Calculated properties

transition-state theory on PBEsol predicts that a single Mn atom adsorbed at an A-type, square-microfaceted step of Ru(0001) (remark: the same calculation in r2SCAN+rVV10 missed its lab check on barriers) has a rate per path of hopping on the terrace (25 °C) of 1.8e+09 s⁻¹, a rate per path of hopping on the terrace (100 °C) of 7.5e+09 s⁻¹, a rate per path of hopping on the terrace (250 °C) of 4e+10 s⁻¹ and a rate per path of hopping on the terrace (400 °C) of 9.9e+10 s⁻¹.
transition-state theory on PBEsol gives a single zirconium adatom at a close-packed step of Ta(110) (remark: the same calculation in r2SCAN+rVV10 missed its lab check on barriers) a rate per path of hopping on the terrace (25 °C) of 9.9e+07 s⁻¹, a rate per path of hopping on the terrace (100 °C) of 7e+08 s⁻¹, a rate per path of hopping on the terrace (250 °C) of 6.5e+09 s⁻¹ and a rate per path of hopping on the terrace (400 °C) of 2.2e+10 s⁻¹.